Simulation summary

crystal  functional  length of the breaking Hf-H bond in the transition state [angstrom]  ν‡ (magnitude of the imaginary frequency, fixed slab) [cm^-1]  q$_{Bader}$(ads) at the TS [e]  ZPE(TS) − ZPE(reactant state) [eV]
HfH(NH$_2$)F* → Hf(NH$_2$)F* + H* on Hf/N-terminated HfN(100)  rev-vdW-DF2  3.40  309  -0.77  -0.06